DFT results

| formula | space group | system | functional | remark | m_e* [mₑ] | observed |
|---|---|---|---|---|---|---|
| Sr4SeS3 | Pm-3m | - | GGA-PBEsol | - | 0.39 | - |
| GeHf2O6 | C2 | - | PW91 | - | 0.60 | - |
| Cu3BrI2 | Imm2 | - | GGA-PBE | - | 0.15 | - |
| Pb4SSe2Te | C2/m | - | GGA-PBE | doubtful | 0.12 | - |
| monoclinic GeP | - | isolated sheet, 1 layer | LDA | - | 0.25 | - |
| YScTa2O8 | P2 | - | r²SCAN | doubtful | 1.87 | - |
| Sn3S2Se4 | C2/m | - | PBE+D3(BJ) | doubtful | 0.30 | - |
| Al2TeS | - | isolated sheet | GGA-PBEsol | - | 0.47 | - |
| AlInGa4As6 | Cm | - | GGA-PBEsol | - | 0.03 | - |
| MgCd4HgS6 | Cm | - | LAK | - | 0.19 | - |
| ScGa3O6 | R3 | - | GGA-PBE | - | 0.31 | - |
| ZrGeSi4N8 | C2/m | - | GGA-PBEsol | - | 0.34 | - |
| Al3In3SbAs4P | Cm | - | RPBE | - | 0.05 | - |
| Mg4ZnO5 | Immm | - | RPBE | - | 0.34 | - |
| ζ-Nb2O5 | - | - | r²SCAN | - | 1.24 | Nb2O5 (phase not stated): electron mass 3 m_e (density-of-states) |
| Ga3Al3Sb5P | Cm | - | GGA-PBEsol | - | 0.20 | - |